Computed values

| Compound | Symmetry | System | lab value | Theory | Remark | Result |
|---|---|---|---|---|---|---|
| La2NiC2 | I4/mmm | - | - | hybrid DFT (HSE06) | - | formation energy -0.01 eV/atom |
| tetragonal Mg₂AgCa₃ | P4/mmm | - | - | DFT-PBEsol | - | elastic constant C33 33.05 GPa; elastic constant C44 23.39 GPa; Drude plasma energy (mean over directions) 5.093 eV; Drude plasma energy (in the basal plane) 5.125 eV; Drude plasma energy (along c) 5.029 eV; resistivity times mean free path, ρλ (mean over directions) 11.98 10⁻¹⁶ Ω m² |
| trigonal magnesium carbonate | P321 | - | - | hybrid DFT (HSE06) | - | calculated smallest direct gap 7.170 eV |
| Rb6Cl2I3Br | C2 | - | - | DFT (r2SCAN) | - | electron effective mass 0.38 m_e |
| rhombohedral copper indium sulfide | R3m | - | CuInS2 (phase not stated): band gap = 1.45 eV (photocathode material) | PBEsol+D3(BJ)+SOC | - | calculated band gap 0.00 eV |
| trigonal ordered K₁.₅Na₀.₅Mo₀.₅W₀.₅O₄ | P3m1 | +1% uniaxial deformation along [11-20], cell otherwise fixed | - | DFT-PBEsol | doubtful: the cells may differ in a second way, such as a distortion that only some of them made, so their differences needn't come from the stated change | lowest optical phonon at the zone centre (negative if imaginary) -32.12 cm⁻¹ |
| Ag2CdSnS4 | Pm | +3% uniaxial strain along [100] | - | r2SCAN+rVV10 | - | calculated band gap 0.00 eV |
| MgLaZn2In | I-4m2 | - | - | DFT-PBEsol | - | lowest optical phonon at the zone centre (negative if imaginary) 88.71 cm⁻¹; resistivity from phonons at 300 K (in the basal plane) 25.99 μΩ cm; resistivity from phonons at 300 K (along c) 25.49 μΩ cm; electron-phonon coupling constant λ 0.397; electrons' mean free path at 300 K 6.727 nm |
| orthorhombic nickel germanide | - | +1.6% equibiaxial strain in (010), other strain components zero | - | AM05 | - | calculated band gap 0.00 eV |
| TiAl2Si | I-4m2 | - | - | DFT-PBEsol | - | formation energy -0.46 eV/atom |
| LuMoN3 | Ama2 | - | - | SCAN+rVV10 | - | formation energy -1.10 eV/atom |
| tetragonal K₃O₄Br | I4/mmm | - | - | SevenNet-0 (machine-learned potential) | without LO-TO splitting | highest zone-center phonon 1179 cm-1 |